compound	symmetry	case	theory	electron affinity χ [eV]
tetragonal potassium tetrabromoplatinate(II) (K$_2$PtBr$_4$)	P4/mmm, no. 123	(100)-oriented surface, top layer a half-occupied layer of K, then 2 Br, from the bulk band edges	r2SCAN+rVV10	2.89